Simulation summary

formula & space group & case & theory & remark & result \\
\hline
CH$_{3}$C(a) → CH$_{2}$C(a) + H(a) on the Ru(10$\bar{1}$5) facet & - & - & optB88-vdW//rev-vdW-DF2 & the same calculation in rev-vdW-DF2 missed its lab check & activation energy from the adsorbed reactant 0.46 eV \\
bare (100) face of TiN & - & reaction Mo(PhEt)2 → Mo(PhEt)* + PhEt* (Mo(PhEt)2 = bis(ethylbenzene)molybdenum) at a full inhibitor layer of ethanol (bound by EtOH → C2H5O* + ½ H2; 6.7 per nm²), 1.78 nm² surface unit cell & rev-vdW-DF2//r²SCAN+rVV10 & not checked against measurements; a structure isn't fully relaxed; a surface atom is drawn up, over an unknown barrier; from a constrained structure, not a true saddle & apparent barrier (transition state vs. separated reactants) 8.00 eV; change in transition-state energy on inhibition, inhibited minus uninhibited, most favourable site on each surface 7.80 eV \\
amorphous Al2O3 on amorphous InGa3Zn2O8 & - & O atom (bonded to 1 Ga at 1.87 Å, 1 Hf at 1.97 Å and 1 Zn at 2.01 Å; bonded to the added Hf; 1.4 Å into the amorphous InGa3Zn2O8 from the interface) at Hf on Ga's site with added H (charge +2; 2.5 Å into the amorphous InGa3Zn2O8 from the interface) in a stack & r²SCAN ΔSCF on HSE06 geometries & atoms' shifts narrowly missed their lab check; one small model of the interface; includes a wider rearrangement of the stack & defect-induced shift in the O 1s binding energy of the same atom 0.25 eV \\
a-SiO$_{2}$ (4.1 OH/nm²) & - & reaction O-H* + MoCl5 → O-MoCl4* + HCl at a full inhibitor layer of 1,3-diisopropylimidazol-2-ylidene (bound by IiPr + H* → C9H17N2*; 0.7 per nm²), 1.45 nm² surface unit cell & r²SCAN+rVV10 & not checked against measurements; an unconfirmed saddle; one patch of a glass that a learned potential made; the slab has a lower form & apparent barrier (transition state vs. separated reactants) -0.39 eV; activation barrier from the adsorbed state 1.91 eV; change in transition-state energy on inhibition, inhibited minus uninhibited, most favourable site on each surface 0.02 eV \\
TiAl3 & I4/mmm & Cl migration by the interstitial mechanism & r²SCAN+rVV10 on rescaled r²SCAN geometries & not checked against measurements & migration barrier for 3D diffusion without ZPE correction 0.56 eV; migration energy E$_{m}$ for three-dimensional diffusion including r2SCAN ZPE 0.54 eV \\
amorphous oxide with a metal composition of In:Ga:Zn = 4:1:1 & - & 13 O atoms (those within 4 Å of the defect) at an O vacancy (charge +2; the missing O was bonded to 3 In and 1 Zn; nearest metals Zn at 2.1 Å, In at 2.4 Å, In at 2.7 Å, In at 2.8 Å and Ga at 3.2 Å) & r2SCAN & not checked against measurements; a learned potential made the glass; includes a lasting rearrangement of the glass; without the cell's charged background, about 0.2 eV higher per unit of positive charge & site-averaged initial-state O 1s CLBE shift relative to the same sites without the defect 0.17 eV \\
m-HfO$_{2}$ & - & Mo$_\text{i}$, charge -3, spin 1/2, about C1 symmetry, nucleus: Mo with 4 O at 2.10 to 2.23 Å and 6 Hf at 2.55 to 2.75 Å, part of the defect and with the most spin & DD-PBE0 on HSE06 geometries & not checked against measurements; this charge is never the stable one & ⁹⁵Mo quadrupolar coupling constant C$_{Q}$ -8.18 MHz \\
the reaction SiH3SiH2SiH2* → SiH3SiH2* + SiH2* on Si-terminated tetragonal MoSi2(112) & - & - & harmonic transition-state theory on RPBE//rev-vdW-DF2 & - & 200 °C forward rate constant, log10(k/s⁻¹) 5.1; 300 °C forward rate constant, log10(k/s⁻¹) 6.5; 400 °C forward rate constant, log10(k/s⁻¹) 7.4; base-10 logarithm of the per-site reverse rate constant in s⁻¹ at 300 °C and unit coverages 2.8 \\
amorphous In-Ga-Zn oxide (In:Ga:Zn = 1:2:1) & - & Ga atom (neighbours O at 1.82, 1.82, 1.85 and 1.86 Å; nearest metal In at 2.81 Å; 2.46 Å from the defect) at interstitial H (charge 0; as unbonded H; nearest metals Zn at 2.3 Å, Ga at 2.5 Å, Zn at 2.7 Å, Ga at 2.7 Å and In at 2.7 Å) & HSE06 on r²SCAN geometries & a learned potential made the glass; this form is never the stable one in HSE06 & s-orbital spin population in the atom's PAW sphere -0.003 electrons; spin-up minus spin-down p occupancy of the atom's PAW sphere -0.004 electrons; d component of the site-projected spin magnetisation (PAW sphere) 0.001 electrons \\
e + PbOCl₂ → O + PbCl₂+ + 2e (dissociative ionization, gas phase) & - & - & B2GP-PLYP-D3(BJ)//ωB97X-D3(BJ) & not checked against measurements & thermodynamic energy threshold E$_{thr}$ at 0 K 10.80 eV \\
the reactant complex of the gas-phase abstraction Ru(C2H5)Cp(CO)2 + NH2 → Ru(C2H4)Cp(CO)2 + NH3 & - & doublet & PW6B95-D3(BJ)//ωB97X-D3(BJ) & not checked against measurements & enthalpy change from the free reactants at 298 K -9.7 kJ mol⁻¹ \\
the aqueous equilibrium [Ru(HO2)(H2O)5]²⁺ + HO2⁻ ⇌ [Ru(HO2)2(H2O)4]⁺ + H2O & - & ligand, in any protonation state: peroxide & PBE0-D3(BJ)/SMD//B3LYP-D4 with no outer waters & the same calculation in ωB97M-V/SMD missed its lab check; the method's mean absolute error on like measurements is 8.8 log units & log K for binding at 25 °C 23.4 \\
Ga$_{2}$Se$_{3}$ monolayer in the α-In$_{2}$Se$_{3}$ structural family & - & at -2% biaxial strain, in a form that is polar, but stacked as AbBaC, on the polar form's lattice & LDA & not checked against measurements; the gap closes away from the polar form, so it's sensitive to the k-mesh & ΔE$_{tot}$ w.r.t. the polar polymorph 18.69 meV per 5-atom cell \\
low-density amorphous InGaZnO$_{4}$ (5.24 g/cm³) & - & O atom (bonded to 1 In, 1 Ga and 1 Zn; 3.65 Å from the defect) at an O vacancy (charge +2; the missing O was bonded to 2 Ga and 1 Zn; nearest metals Zn at 2.8 Å, Ga at 3.0 Å, Ga at 3.1 Å, Ga at 3.1 Å and Zn at 3.1 Å) & r2SCAN & such values missed their lab check; a learned potential made the glass; includes a lasting rearrangement of the glass & NQCC C_Q for ¹⁷O 6.31 MHz; η$_{Q}$ 0.13 \\
alpha-Al2O3 & R-3c & C on Al's site next to a vacancy of Al, charge +2, spin 2, about C1 symmetry, nucleus: Al with 6 O at 1.82 to 2.05 Å, 1.89 Å from the atom with the most spin & HSE06 & the ground state is unsure; the isotropic part lacks core polarization & ²⁷Al isotropic hyperfine coupling constant -6.55 MHz; ²⁷Al anisotropic hyperfine constant b (A∥ = a + 2b) 0.27 MHz \\
NiAl & #221 & (4 3 $\bar{1}$) surface plane, miscut from (110), without reconstruction & r²SCAN+rVV10 on rescaled PBEsol geometries & not checked against measurements & surface energy γ 2.2 J m-2 \\
Al(hfac) adsorbed on Al-terminated θ-CuAl2(001) & - & hfac: hexafluoroacetylacetonate & rev-vdW-DF2 & - & longest C–C bond in the adsorbed species 1.52 Å; d$_{max}$(C-F) within the adsorbate 1.39 Å \\
isolated system of one neutral copper atom and one neutral lanthanum atom & - & lowest-energy electronic solution found, head-on encounter, energy as E$_{CM}$ & scalar-relativistic MP2 & not checked against measurements; less sure, as one determinant describes the pair poorly & minimum interatomic separation R$_{min}$ in a collision at 1 eV 1.936 Å; minimum interatomic separation R$_{min}$ in a collision at 3 eV 1.790 Å; minimum interatomic separation R$_{min}$ in a collision at 10 eV 1.574 Å; minimum interatomic separation R$_{min}$ in a collision at 30 eV 1.351 Å \\
a-Ta$_{2}$O$_{5}$ (4.7 OH/nm²) & - & reaction MoCl5 → MoCl4* + Cl* at a full inhibitor layer of acetylacetone (enol) (bound by Hacac + OH* → C5H7O2* + H2O; 3.1 per nm²), less one molecule per cell,, A = 1.27 nm², P = 10 Pa & transition-state theory on optB88-vdW//r²SCAN+rVV10 & not checked against measurements; from a constrained structure, not a true saddle; one patch of a glass that a learned potential made; the reference layer relaxed to a lower form; the slab has a lower form; with estimated vibrations & log10(k/s⁻¹) from the adsorbed state at 400 °C 8.8 \\
a regular Ga-O bond near the interface of amorphous HfO2 on amorphous InGa3Zn2O8 & - & 2.2 Å into the amorphous InGa3Zn2O8 from interface 1, total charge 0, reaction: Ga-O + H2 → Ga-H + H-O & r2SCAN & one path at one site in one model; the bonds that change differ from those named; not checked against measurements & initial-state energy on the reaction path, measured from the bare neutral site and isolated H$_{2}$ 0.35 eV; energy at the top of the minimum-energy path relative to the unreacted neutral site and isolated H$_{2}$ 1.72 eV; E$_{FS}$ relative to neutral site + H$_{2}$(g) 0.32 eV \\
MoOF adsorbed on Mo(111) & - & - & rev-vdW-DF2 & this method missed its lab check on binding energies & Gibbs adsorption energy within the harmonic approximation at 200 °C and 10 Pa -5.12 eV; Gibbs adsorption energy within the harmonic approximation at 300 °C and 10 Pa -4.82 eV; Gibbs adsorption energy within the harmonic approximation at 400 °C and 10 Pa -4.53 eV \\
the gas-phase protolysis TiI4 + CH3OH → Ti(CH3O)I3 + HI & - & - & PBE0-D3(BJ)//ωB97X-D3(BJ) & the same calculation in ωB97M-V missed its lab check on activation energies & enthalpy barrier at 298 K with respect to the free reactants on the singlet potential energy surface 17.3 kJ mol⁻¹ \\
amorphous oxide with a metal composition of In:Ga:Zn = 1:1:2 & - & O atom (bonded to 1 Ga and 2 Zn; 3.35 Å from the defect) at interstitial H (charge -1; as H on metal; nearest metals Zn at 1.5 Å, In at 2.0 Å, In at 3.3 Å, Zn at 3.6 Å and In at 3.7 Å) & r2SCAN & such values missed their lab check; a learned potential made the glass; usually not the lowest form at this charge; includes a lasting rearrangement of the glass & NQCC C_Q for ¹⁷O 6.54 MHz; η$_{Q}$ 0.20 \\
OH/H-terminated Si(100)-(2×1) (one of each per dimer, all OH on the same side of the dimer row) & - & surface Si atom (bonded to H and 3 Si; 2.9 Å below the adsorbate-free surface's top heavy atom) beside reacted H2O2 (split into 2 × OH (on Si)), adsorbate coverage of 0.85 per nm² & PBEsol ΔSCF on r²SCAN+rVV10 geometries & other products may be lower & Si 2p3/2 core-level binding energy (CLBE, from the surface's pre-adsorption vacuum level, aligned to one measured peak) 103.56 eV; binding energy offset of the silicon 2p3/2 photoemission peak from the substrate's own peak -0.15 eV \\
OSG (SiCOH) with one methyl group per Si atom (modeled as Si$_{22}$C$_{22}$O$_{33}$H$_{66}$) & - & one H2O molecule, at the migration bottleneck of one glass model, centred 1.62 Å from the nearest atom before gas insertion, tightest contact 1.94 Å from guest H to host O & r²SCAN on r²SCAN+rVV10 geometries & not checked against measurements; the glass is a bond-switching model & gas permeation barrier, taken as the maximum insertion energy along the easiest path through the glass with respect to the free gas 0.00 eV; diffusion energy barrier ΔE$_{diff}$ (top of the easiest pathway through the glass, with the lowest-energy site as zero) 0.41 eV \\
rocksalt GaN with O on 6.25% of the anion sites and compensating vacancies on 2.08% of the cation sites & - & no external stress, supercell composition Ga$_{47}$N$_{45}$O$_{3}$ & PBEsol & not checked against measurements & cell length a 4.221 Å \\
Ta & Im-3m & in compression along [111], other stresses relaxed & PBEsol & past the first instability in r2SCAN & true compressive stress at 22% compression 150.0 GPa; true compressive stress at 24% compression 189.5 GPa; true compressive stress at 26% compression 239.6 GPa; true compressive stress at 28% compression 297.7 GPa; true compressive stress at 30% compression 378.2 GPa \\
superlattice intrinsic stacking fault on (1 1 1) with displacement vector 1/3[-1 -1 2] in L12 Al3Li & - & - & r2SCAN & - & r$_{max}$ of the interstitial voids (to the nearest nucleus) 2.00 Å \\
amorphous Si$_{3}$N$_{4}$ surface with 4.3 NH$_{2}$ nm⁻² and 4.3 NH nm⁻² & - & reaction RuO4 → RuO4* (in which the surface's Si-N bond parts) at a full inhibitor layer of acetylacetone (enol) (bound by Hacac + NH2* → C5H7O2* + NH3; 3.4 per nm²), less one molecule per cell,, A = 1.16 nm², P = 10 Pa & transition-state theory on optB88-vdW//r²SCAN+rVV10 & not checked against measurements; from a constrained structure, not a true saddle; its edge-sharing tetrahedra may be unusually reactive; one patch of a glass that a learned potential made; other bonds change too; the slab has a lower form; with estimated vibrations & log10(k/s⁻¹) from the adsorbed state at 250 °C -29.5 \\
BAs & #216 & anti-phase boundary on the (110) plane, 2% biaxial in-plane compression, following lateral sliding out of the ideal configuration & r2SCAN & - & expansion normal to the fault plane 0.008 Å \\
gas-phase ion-pair formation e⁻ + BMe2(OH2) → BMe2⁻ + H2O⁺ + e⁻ & - & - & CCSD(T)//ωB97X-D3(BJ) & not checked against measurements & thermodynamic energy threshold E$_{thr}$ at 0 K 12.57 eV \\
ZrO$_{2}$ (polar orthorhombic Pca2₁) doped with Y on 6.25% of the cation sublattice and charge-balanced by vacancies on 1.56% of O sites & - & (111) film, equibiaxial strain +1%, one SQS realization, cell contents Zr$_{30}$Y$_{2}$O$_{63}$ & LDA & not checked against measurements & mean static dielectric constant at fixed strain 26.5; static dielectric constant normal to the film at fixed strain 26.3; mean electronic dielectric constant 5.40; ε$_{a}$ at fixed strain (static, long axis) 21.8; constant-strain static dielectric constant, b-axis component 27.7; low-frequency dielectric constant along [001], the polar axis, at constant strain 30.1 \\